Calculated properties

Ti2Pt2GaSb (I-42d), (110) surface, 8.6 Å film by WC (remark: doubtful: it includes the strain energy of another functional's geometry) => surface energy per unit area 1.89 J/m^2
cubic Ti3Sb(111) (Pm-3m), film 7.1 angstroms in thickness by rMS-RPBEl (remark: doubtful: it includes the strain energy of another functional's geometry) => surface energy per unit area 1.43 J/m^2
trigonal AuCu2Sn3(10-10) (P-3m1), film 3.6 angstroms in thickness by PET-MAD-S 1.6 (machine-learned potential) => surface energy per unit area 0.67 J/m^2
tetragonal LaCuRhGe2(100) (I-4m2), film 6.3 angstroms in thickness by HSE03 (remark: doubtful: it includes the strain energy of another functional's geometry) => surface energy per unit area 1.29 J/m^2
tetragonal SmRu2Si2(100) (I4/mmm), film 4.2 angstroms in thickness by r2SCAN meta-GGA => surface energy per unit area 2.10 J/m^2
cubic Cs2KInCl6(110) (Fm-3m), film 15.4 angstroms in thickness by HSEsol+SOC (remark: doubtful: it includes the strain energy of another functional's geometry) => surface energy per unit area 0.15 J/m^2
La2PdGa10 (I4/mmm), (101) surface, 4.3 Å film by DFT (PBEsol) => surface energy per unit area 1.04 J/m^2
orthorhombic Ni4Al(001) (Imma), film 11.9 angstroms in thickness by HSE06 hybrid DFT (remark: doubtful: it includes the strain energy of another functional's geometry) => surface energy per unit area 1.75 J/m^2